{"formula": "IrPSe", "sg": "P2_13, cubic", "case": "(100) face", "xc": "r2SCAN+rVV10", "surface energy [J/m2]": 1.76}
{"formula": "PbS2", "sg": "C2/c, monoclinic", "case": "(10-1) face", "xc": "r2SCAN+rVV10", "surface energy [J/m2]": 0.33}
{"formula": "Ca3Y2C10", "sg": "C2/m", "case": "(31-2) surface", "xc": "r²SCAN", "surface energy [J/m2]": 0.59}
{"formula": "pyrochlore La2Hf2O7", "sg": "Fd-3m, cubic", "case": "(211) face", "xc": "r²SCAN", "surface energy [J/m2]": 1.85}
{"formula": "MgSi10C10", "sg": "P3m1, trigonal", "case": "(11-21) face", "xc": "r²SCAN", "remark": "may be polar", "surface energy [J/m2]": 3.09}
{"formula": "ZrNb3O6", "sg": "P6322", "case": "(10-13) surface", "xc": "r²SCAN", "surface energy [J/m2]": 1.47}
{"formula": "TlBi2AuTe4", "sg": "R-3m, rhombohedral", "case": "(0001) face", "xc": "r2SCAN+rVV10", "surface energy [J/m2]": 0.24}
{"formula": "Mg2HgZnSb4", "sg": "Pc, monoclinic", "case": "(111) face", "xc": "r²SCAN", "surface energy [J/m2]": 0.39}
{"formula": "BaHg5", "sg": "P6/mmm", "case": "(10-12) surface", "xc": "r²SCAN", "surface energy [J/m2]": 0.40}
{"formula": "Li2W4O8I3Br7", "sg": "P-1, triclinic", "case": "(100) face", "xc": "r²SCAN", "surface energy [J/m2]": 0.03}
{"formula": "Sb8Se3", "sg": "R-3m, rhombohedral", "case": "(01-15) face", "xc": "r2SCAN+D4", "surface energy [J/m2]": 0.43}
{"formula": "orthorhombic FeB4", "case": "(101) face", "xc": "r²SCAN", "surface energy [J/m2]": 1.81}